Se6 Sn2 Te1 (space group C2/m, no. 12) was studied in SOGGA (remark: doubtful: it includes the strain energy of another functional's geometry), where its energy of formation equals -0.25 eV/atom.

Within DFT-PBEsol, V2Mn (space group I4/mmm) is found to have an energy of formation of -0.26 eV/atom.

Within DFT-r2SCAN, Bi1 In3 Te2 (space group I4/mmm, no. 139) is found to have an energy of formation of -0.28 eV/atom.

Co1 Fe2 Pt3 (space group P2/m, no. 10) was studied in DFT-r2SCAN, where its energy of formation equals -0.29 eV/atom.